With MACE-MPA-0 (machine-learned potential), we obtain for BeAg2SnTe4 [Ama2] a G_VRH of 11.31 GPa, a modulus of elasticity (Hill average) of 30.92 GPa, a highest Γ-point phonon frequency of the simulation cell of 430.7 cm-1, a ΔE relative to the I-42m configuration of 23.79 meV/atom, an isotropic Poisson ratio (VRH) of 0.367 and a longitudinal sound speed in the polycrystalline material of 3.082 km s⁻¹.
With PET-OMAD-S (machine-learned potential), we obtain for MgCdZn₂S₄ [No. 160] a G_VRH of 23.07 GPa, a modulus of elasticity (Hill average) of 61.90 GPa, a C11 of 96.67 GPa, a C12 of 49.67 GPa, a C13 of 44.83 GPa and a C33 of 115.5 GPa.